r2SCAN predicts that Sr6CdHf(BO3)6 (#148) (600 K) has a frequency below which heat is carried in 100 nm grains (50%) of 48 cm-1 and a frequency below which heat is carried in 100 nm grains (90%) of 175 cm-1.
r2SCAN gives ZrFeRhAl (#216) (300 K) a frequency below which heat is carried in 100 nm grains (50%) of 121 cm-1 and a frequency below which heat is carried in 100 nm grains (90%) of 225 cm-1.
r2SCAN predicts that SrMg2Ga2N4 (#8) (300 K) has a frequency below which heat is carried in 100 nm grains (50%) of 106 cm-1 and a frequency below which heat is carried in 100 nm grains (90%) of 307 cm-1.
r2SCAN gives Nb3Si (#82) (600 K) a frequency below which heat is carried in 100 nm grains (50%) of 68 cm-1 and a frequency below which heat is carried in 100 nm grains (90%) of 148 cm-1.
r2SCAN+rVV10 gives Sr3Y2UP6 (#12) (600 K) a frequency below which heat is carried in 100 nm grains (50%) of 67 cm-1 and a frequency below which heat is carried in 100 nm grains (90%) of 128 cm-1.
r2SCAN+rVV10 gives BaSrMgAsP (#36) (600 K) a frequency below which heat is carried in 100 nm grains (50%) of 49 cm-1 and a frequency below which heat is carried in 100 nm grains (90%) of 168 cm-1.
r2SCAN predicts that RbHB2P2O9 (P21/c) (at 600 K) has a frequency below which heat is carried in 100 nm grains (50%) of 217 cm-1 and a frequency below which heat is carried in 100 nm grains (90%) of 613 cm-1.
r2SCAN predicts that Y3AgSiS7 (#173) (300 K) has a frequency below which heat is carried in 100 nm grains (50%) of 51 cm-1 and a frequency below which heat is carried in 100 nm grains (90%) of 113 cm-1.
r2SCAN gives NaCu3F7 (C2/c) (at 300 K) a frequency below which heat is carried in 100 nm grains (50%) of 60 cm-1 and a frequency below which heat is carried in 100 nm grains (90%) of 348 cm-1.
r2SCAN gives SrMo2O4(AsO4)2 (#14) (300 K) a frequency below which heat is carried in 100 nm grains (50%) of 74 cm-1 and a frequency below which heat is carried in 100 nm grains (90%) of 317 cm-1.
r2SCAN gives AgBi2O4 (#130) (600 K) a frequency below which heat is carried in 100 nm grains (50%) of 37 cm-1 and a frequency below which heat is carried in 100 nm grains (90%) of 221 cm-1.
r2SCAN predicts that BGGS (#1) (600 K) has a frequency below which heat is carried in 100 nm grains (50%) of 36 cm-1 and a frequency below which heat is carried in 100 nm grains (90%) of 171 cm-1.
r2SCAN predicts that La3InO6 (#36) (300 K) has a frequency below which heat is carried in 100 nm grains (50%) of 57 cm-1 and a frequency below which heat is carried in 100 nm grains (90%) of 167 cm-1.
r2SCAN predicts that Zn2BeO3 (#44) (300 K) has a frequency below which heat is carried in 100 nm grains (50%) of 109 cm-1 and a frequency below which heat is carried in 100 nm grains (90%) of 322 cm-1.
r2SCAN+U gives CoSnF6 (#148) (300 K) a frequency below which heat is carried in 100 nm grains (50%) of 67 cm-1 and a frequency below which heat is carried in 100 nm grains (90%) of 168 cm-1.
r2SCAN+U predicts that Cr2ReO6 (#136) (300 K) has a frequency below which heat is carried in 100 nm grains (50%) of 121 cm-1 and a frequency below which heat is carried in 100 nm grains (90%) of 316 cm-1.